CuInF4 (C2/m), -0.8% biaxial strain in the (001) plane by PBEsol => lattice parameter a 6.852 Å, cell length c 3.363 Å, crystallographic density Dx 5.061 g/cc, ⟨dNN⟩ 2.049 Å, shortest In–neighbor distance in the first coordination shell 2.078 Å, distance from In to its farthest first-shell neighbor 2.152 Å
GaAl5N6 (Pm) by PBEsol (remark: doubtful) => directional harmonic mean hole mass ⟨1/mh*⟩⁻¹ 0.641 m₀
MgZn3S2Se2 (Amm2) by revPBE (remark: doubtful: it includes the strain energy of another functional's geometry) => formation energy -0.8 eV/atom
Ge7Si (C2/m), +0.5% biaxial strain in the (001) plane by GFN1-xTB (tight binding) => E_strain 0.501 meV/atom, average in-plane stress (σxx + σyy)/2 (tensile > 0) 0.650 GPa
VNbO5 (Pm) by PBEsol => directional harmonic mean hole mass ⟨1/mh*⟩⁻¹ 2.036 m₀
YBaCuFeO5 (P4mm), +3% uniaxial strain along [001], other dimensions held by LDA => spin polarisation of the electronic states near the Fermi level -23.35 %, maximum site-projected spin moment 3.253 μ_B, E_strain 3.392 meV/atom, uniaxial normal stress (compression negative) 3.378 GPa
LiAl (P4/mmm) by PBEsol => computed bandgap 0.0 eV; vs lab value: LiAl (NaTl type, Fd-3m): band gap 0 eV (metallic, no gap)
K2PdCl4 (P4/mmm), +2.4% biaxial strain in the (100) plane by r2SCAN => conduction-band effective mass 1.12 m₀